{"formula": "clean Cu(110) single-crystal surface", "case": "ordered monolayer of the thiol C18H38S (R-SH → RS* + ½ H2, R = octadecyl), 2-molecule cell, 4.46 molecules/nm²", "xc": "optB88-vdW on rev-vdW-DF2 geometries", "remark": "this kind of calculation missed its lab check; without the metal adatoms that real thiolates bind; such changes were mostly too negative; noisy by about 0.05 eV; a thicker slab binds a little more weakly", "work function shift relative to the uncoated surface [eV]": -0.63}